Calculated properties

Within r²SCAN-D4/SMD//B3LYP-D4, the aqueous-phase oxidation of SiF₃-SnH₃ (a cluster representing SiGeSn) at the Si-Sn bond by the HO₂⁻ ion (explicit solvation by 3 extra waters, 1 molar etchant, oxidation in more than one elementary step) (remark: this method missed its lab check; the change with temperature is unreliable; B3LYP-D4 and ωB97M-V disagree, so the saddle may be misplaced) is found to have a log10 of the Eyring rate per bond in s⁻¹ (80 °C, 1 mol/L of etchant) of 6.6.
SiClF₂* → SiF₂* + Cl* on Ni/Si-terminated NiSi(111) was studied in harmonic transition-state theory on optB88-vdW//rev-vdW-DF2 (remark: the same calculation in rev-vdW-DF2 missed its lab check on barriers), where its log10 of the forward rate constant in s⁻¹ (200 °C) equals 9.5, its log10 of the forward rate constant in s⁻¹ (300 °C) equals 10.1, its log10 of the forward rate constant in s⁻¹ (400 °C) equals 10.5 and its log10 of the backward rate constant in s⁻¹ (300 °C, per site at unit coverages) equals 6.4.
A La-for-Al substitution (La_{Al}) in w-aluminium nitride (neutral charge state, isotropic average) was studied in r²SCAN + T-matrix and Boltzmann transport (remark: this method missed its lab check), where its lattice thermal conductivity at 300 K (1e17 defects/cm³) equals 340 W/(m K), its lattice thermal conductivity at 300 K (1e18 defects/cm³) equals 318 W/(m K), its lattice thermal conductivity at 300 K (1e19 defects/cm³) equals 243 W/(m K), its lattice thermal conductivity at 300 K (1e20 defects/cm³) equals 107 W/(m K) and its lattice thermal conductivity at 300 K (1e21 defects/cm³) equals 27.6 W/(m K).
Within r²SCAN+rVV10, a shorted capacitor of polar (Pca21) Hf0.5Zr0.5O2 (001) between Mo(111) electrodes (8 cation planes thick, ordered alloy, bcc Mo strained to fit the film, abrupt single-domain model, polarization counted from cubic fluorite, at the interface that the polarization points toward) (remark: not checked against measurements; the electrode is strained by up to 6.3%; an electrode reconstructed) is found to have an areal density of contacts from the film's Zr to the electrode's Mo of 16.4 per nm², a shortest length of contacts from the film's Zr to the electrode's Mo of 2.81 Å and a mean length of contacts from the film's Zr to the electrode's Mo of 3.28 Å.
Within ωB97M-V/C-PCM//B3LYP-D4, the aqueous oxidation of the Ge-Si bond of Ge(SiH3)(OH)2-SiH3 (a cluster model of SiGe) by peracetic acid with HF (stepwise oxidation by 1 molar preassociated etchant with 3 added explicit waters) (remark: this method missed its lab check; ωB97M-V's barriers for Ge and SiGe are far above those from measured etch rates) is found to have a Gibbs energy barrier at 25 °C (largest rise from the reactants or any minimum reached first) of 84.8 kJ/mol and a log10 of the Eyring rate per bond in s⁻¹ (25 °C, 1 mol/L of preassociated etchant) of -2.1.
1,3-dimethylimidazol-2-ylidene adsorbed on 4H-SiC(0001), with one OH on each top Si atom (coverage 1.02 per nm², intact) was studied in r²SCAN+rVV10 (remark: an idealized termination; at best metastable, as a reacted form is lower in r2SCAN+rVV10), where its deformation energy of the surface equals 0.55 eV, its deformation energy of the adsorbate equals 0.04 eV, its interaction energy of the deformed adsorbate and surface equals -1.35 eV and its nonlocal dispersion term of the adsorption energy equals -0.37 eV.
Within RPBE-D3//r²SCAN+rVV10, RuO₄ adsorbed on the hydroxylated (101̄0) surface of wurtzite ZnO carrying 3.0 terminal OH, 3.0 bridging OH and 3.0 H₂O per nm² (molecularly adsorbed at 0.75 per nm²) (remark: not checked against measurements) is found to have an adsorption energy (negative if bound) of -0.59 eV.
Within HSE06 + one-dimensional multiphonon theory, a N interstitial (Nᵢ) in indium gallium zinc oxide (InGaZnO₄) (space group P2/m, #10) (ordered cations, spin moment of 2 μB in the +1 charge state and 1 μB in the 0 charge state, with the +1 state in a metastable geometry) (remark: one charge is never the lowest (negative U); other routes probably dominate; such values missed their lab check badly, and real capture can be far faster) is found to have a direct multiphonon capture cross-section at 300 K (electron capture at charge +1) of 5.5e-15 cm², a direct multiphonon capture cross-section at 150 K (electron capture at charge +1) of 1.2e-14 cm², a direct multiphonon capture cross-section at 450 K (electron capture at charge +1) of 3.4e-15 cm², a direct multiphonon capture coefficient at 300 K (electron capture at charge +1) of 1.3e-07 cm³/s, an activation energy of the capture cross-section near 300 K (electron capture at charge +1) of -0.03 eV and a direct multiphonon capture cross-section at 300 K (hole capture at charge 0) of 8.6e-19 cm².
Within r²SCAN+rVV10, the band of the Si-O stretch of O bonded to Hf and Si (mixed with the Hf-O stretch of O bonded to Hf and Si; one mode per cell) at the reacting site before the step Hf-O-H* + ZrCl4 → Hf-O-ZrCl3* + HCl (earlier: HfCl4 binds at O-H and loses Cl as HCl, then H2O replaces the grafted group's Cl with OH, releasing HCl (three times)) on OH-terminated α-cristobalite SiO₂(101) with 4.9 single Si-OH groups per nm² (1.6 nm² per periodic cell) (remark: not checked against measurements) is found to have an infrared intensity (per cell, field normal to the surface) of 440 km/mol.
Within DFT-PBEsol, a Ru monomer on the bare WC(0001) surface with W termination (unreacted with the surface) (remark: the same calculation in r2SCAN+rVV10 missed its lab check) is found to have a binding energy against the free atom (positive if bound) of 7.02 eV.
the gas-phase reaction Hf(MeCp)2(CH3)2 + Si(NH2)4 → Hf(MeCp)2(CH3)(NH2) + Si(CH3)(NH2)3 (second reactant: a molecular model of an amino group; surface modeled: silicon nitride) was studied in PBE0-D3(BJ)//ωB97X-D3(BJ) (remark: not checked against measurements), where its reaction enthalpy at 298 K equals -34.4 kJ/mol.
the gas-phase ligand exchange Ni(CH2CHCH2)2 + Zn(C2H5)2 → Ni(CH2CHCH2)(C2H5) + Zn(CH2CHCH2)(C2H5) was studied in r²SCAN-D4//ωB97X-D3(BJ) (remark: not checked against measurements), where its reaction enthalpy at 298 K equals 94.2 kJ/mol.
Interstitial W in α-AlF3 (space group R-3c) was studied in hybrid DFT (HSE06) (remark: a lower state may be missing; this method missed its lab check on levels), where its emission width at 300 K (electron capture at charge +3) equals 1.06 eV.
Within HSE06+rVV10 on r²SCAN+rVV10 geometries, one lithium atom on an unsupported GaSe monolayer with one selenium vacancy on the upper side (at the site where it settles coming from above, 63 atoms per repeat unit of the sheet) is found to have a highest filled level relative to the vacuum (on the atom's side) of -4.73 eV and a lowest empty level relative to the vacuum (on the atom's side) of -3.91 eV.
Within LAK on r²SCAN geometries, an O atom (bonded to 3 In and 1 Zn; 3.23 Å from the defect) at an O vacancy (charge 0; the missing O was bonded to 2 In and 1 Zn; nearest metals In at 1.4 Å, In at 2.1 Å, Zn at 2.2 Å, In at 3.2 Å and Zn at 3.3 Å) in non-crystalline In–Ga–Zn oxide with [In]:[Ga]:[Zn] = 5:1:3 (remark: such values missed their lab check; a learned potential made the glass) is found to have a quadrupole coupling C_Q of ¹⁷O of -2.01 MHz.
Within ωB97X-D3(BJ), a ligand-exchange intermediate for B(CH₃)₃(g) + Zn(C₂H₅)₂(g) → B(CH₂CH₃)(CH₃)₂(g) + Zn(C₂H₅)(CH₃)(g) (S = 0, new bonds formed and old bonds not yet broken) is found to have an entropy at 298 K and 1 bar relative to the separated reactants of -197.9 J/(mol K), a H-Zn distance (additional bond between the two reactants) of 2.09 Å, a H-Zn Mayer bond order (additional bond between the two reactants) of 0.12, a B-Zn distance (additional bond between the two reactants) of 2.12 Å, a B-Zn Mayer bond order (additional bond between the two reactants) of 0.16 and a C-Zn distance (additional bond between the two reactants) of 2.32 Å.
A B atom (bonded to 3 F, and to N of the surface) of intact adsorbed BF3 on bare TiN (100) substrate (adsorption density 0.86 nm⁻²) was studied in r²SCAN+rVV10, where its shortest bond length B-F equals 1.38 Å, its longest bond length B-F equals 1.45 Å, its bond length B-N (to the surface) equals 1.53 Å and its height above the adsorbate-free surface's top heavy atom equals 1.6 Å.
An ordered monolayer of the amine C4H11N (R-NH2 → RNH2*, R = butyl) on uncoated Cu₂O(111) substrate (3.23 molecules/nm², 1 per cell) was studied in BEEF-vdW on rev-vdW-DF2 geometries (remark: not checked against measurements; a non-stoichiometric surface may be more stable; includes a rearrangement of the surface), where its reaction energy per molecule (from the uncoated surface and the gas, negative if favourable) equals -1.64 eV.
Within PBEsol on HSE06 geometries, the vacancy–vacancy complex (Vac_{O}–Vac_{O}) in sinoite (disilicon dinitride oxide) (charge -1, spin 1/2, about Cs symmetry, nucleus: Si with 3 N at 1.76 to 1.80 Å and 1 Si at 2.44 Å, 2.85 Å from the atom with the most spin, mean of 2 alike) (remark: the isotropic part lacks core polarization) is found to have an isotropic ²⁹Si hyperfine coupling a of -17.2 MHz and an axial ²⁹Si hyperfine coupling b (A∥ = a + 2b) of -8.06 MHz.
Within rev-vdW-DF2//r²SCAN+rVV10, HfCl₄ on an isolated monolayer of WS₂ (molecularly adsorbed at 0.72 per nm²) (remark: not checked against measurements) is found to have an adsorption energy (negative if bound) of -0.41 eV.
Within B2GP-PLYP-D3(BJ)//ωB97X-D3(BJ), the gas-phase dissociative ionization e⁻ + BBr3(py) → BBr3 + pyridine⁺ + 2 e⁻ (py: pyridine) (remark: not checked against measurements) is found to have a thermochemical threshold energy at 0 K of 10.40 eV.
Within r²SCAN+rVV10, In-substituted wurtzite AlN (33.3% cation-site substitution) ((0001) film, 0% epitaxial strain, one Al₃₂In₁₆N₄₈ SQS supercell) (remark: this method missed its lab check) is found to have an electromechanical coupling kt² of 5.3 %.
Within r²SCAN+rVV10//rev-vdW-DF2, CH₃N(CH)NH₂ adsorbed on the Co(0001) surface (remark: the same calculation in rev-vdW-DF2 missed its lab check) is found to have a formation energy (against CH4(g), NH3(g) and H2(g)) of 3.29 eV.
δ3-molybdenum mononitride was studied in optB88-vdW//rev-vdW-DF2 (remark: not checked against measurements), where its harmonic free energy of formation at 200 °C (from solid Mo and N2 gas at 1 bar) equals -0.359 eV/atom, its harmonic free energy of formation at 300 °C (from solid Mo and N2 gas at 1 bar) equals -0.315 eV/atom and its harmonic free energy of formation at 400 °C (from solid Mo and N2 gas at 1 bar) equals -0.271 eV/atom.
Within rev-vdW-DF2//r²SCAN+rVV10, the etch step *AlF3 + HCl(g) → *AlF3-Cl + H (on 1 O) (HCl splitting its H-Cl bond) on fluorinated α-Al2O3(0001), with 15.3 bridging F per nm² (1.37 nm² slab cell) (remark: not checked against measurements) is found to have an adsorption energy before reaction (negative if bound) of -0.13 eV.
interfacial Al in the Rh(111)/SiO₂(0001) coincidence interface (crystalline SiO₂, α-quartz structure, O-terminated) (solute coverage 1 atom per 0.81 nm², 13:4 coincidence cell, 13.9° rotation, SiO₂ strained -1.5% and -1.5%) was studied in DFT-PBEsol (remark: the same calculation in r2SCAN missed its lab check; an idealized interface, with no sites tried inside the SiO2; a lower, rearranged form isn't counted; the fracture surfaces are metastable; the bare oxygen-rich face may have a lower form), where its Rice-Wang change in the work of separation per solute atom (negative if embrittling) (solute on the Rh fracture surface) equals 1.08 eV.
Within RPBE//rev-vdW-DF2, SiBr₂Cl₂* → SiBr₂Cl* + Cl* on the Mo/Si-terminated (110) surface of tetragonal MoSi₂ (remark: the barrier may be too low, as DFT didn't follow the whole path) is found to have an activation barrier from the adsorbed reactant of 0.34 eV and an energy of the transition state relative to the gas-phase reactant of -0.42 eV.
The band of the Si-H stretch of SiH bonded to three Si (2 modes per cell) at the reacting site before the step SiH3* → SiH* + H2(g) (at two bonded surface atoms (Ge-SiH3 and Ge-H)) on otherwise H-covered Si(110) (1.3 nm² cell) was studied in DFT-PBEsol, where its harmonic wavenumber (intensity-weighted mean) equals 2084 cm-1.
single W atom on free-standing monolayer 1H-WS₂ with one S of the top layer substituted by O (transition-state structure for through-plane migration across the sheet) was studied in r²SCAN+rVV10, where its height above the sheet's mid-plane equals -0.52 Å, its Bader charge of W equals 1.22 e, its Hirshfeld moment of W equals 0.00 μB, its net spin moment equals 0 μB, its shortest W-O distance equals 2.03 Å and its shortest W-S distance equals 2.27 Å.
Within RPBE//rev-vdW-DF2, the elementary step C₂H₂* → 2CH* on Al₃Sc(111) (Al/Sc-terminated) is found to have an activation barrier from the adsorbed reactant of 1.18 eV and an energy of the transition state relative to the gas-phase reactant of -0.53 eV.
Within DFT (r2SCAN), an O atom (bonded to 2 Ga and 1 Zn; 3.84 Å from the defect) at an O vacancy holding two H (charge 0; as two H on metals; the missing O was bonded to 2 Ga and 1 Zn; nearest metals Ga at 1.8 Å, Zn at 1.9 Å, Ga at 2.2 Å, Zn at 3.2 Å and Ga at 3.2 Å) in amorphous GaZnO_x (Ga/Zn = 1/1) (remark: such values missed their lab check; a learned potential made the glass; the sign means little, as η is near 1) is found to have a quadrupole coupling C_Q of ¹⁷O of -3.42 MHz and a field-gradient asymmetry η of 0.90.
The O–O complex (Oᵢ–Oᵢ) in hafnium(IV) oxide (HfO₂) (space group Pca2₁, #29) (energetically preferred configuration in each charge state) was studied in hybrid DFT (HSE06) (remark: not checked against measurements), where its transition level above the valence band top at a hydrostatic volume change of -1.5% (+2/0) equals 1.008 eV, its transition level above the valence band top at a hydrostatic volume change of +1.5% (+2/0) equals 1.107 eV, its transition level above the valence band top at -2% biaxial strain in the (001) plane (+2/0) equals 0.879 eV, its transition level above the valence band top at +2% biaxial strain in the (001) plane (+2/0) equals 1.225 eV, its transition level above the valence band top at -1% strain under uniaxial stress along [100] (+2/0) equals 1.024 eV and its transition level above the valence band top at +1% strain under uniaxial stress along [100] (+2/0) equals 1.088 eV.